Within GGA-PBEsol, a two-dimensional structure of boron nitride is found to have an electron affinity of 1.2 eV. A two-dimensional structure of NbWReS6 was studied in GGA-PBE, where its electron affinity equals 4.4 eV. Within GGA-PBEsol, a two-dimensional structure of GeBi2SeTe3 (remark: doubtful) is found to have an electron affinity of 5.1 eV. A sheet of Sc2Ge2S5 was studied in LAK, where its electron affinity equals 4.8 eV. A two-dimensional structure of tin monoselenide (-1% biaxial strain in its plane) was studied in PW91, where its electron affinity equals 3.5 eV. Within GGA-PBE, a two-dimensional structure of molybdenum diselenide (+1% biaxial strain in its plane) is found to have an electron affinity of 4.0 eV. Within r²SCAN, a two-dimensional structure of As2STe2 (remark: doubtful) is found to have an electron affinity of 5.3 eV. Within GGA-PBE, a sheet of Bi2Te3 is found to have an electron affinity of 4.5 eV. A two-dimensional structure of In3AlGa2Se6 was studied in rVV10 (remark: doubtful), where its electron affinity equals 4.8 eV. Within GGA-PBE, a two-dimensional structure of WMoS4 (on the lattice of WMoSe4) is found to have an electron affinity of 4.8 eV. Within optB88-vdW, a sheet of TiSeTe (on the lattice of ZrSeTe) (remark: doubtful) is found to have an electron affinity of 4.5 eV. A two-dimensional structure of Sn2SiGeSe8 (+4.8% biaxial strain in its plane) was studied in r²SCAN+rVV10, where its electron affinity equals 6.0 eV.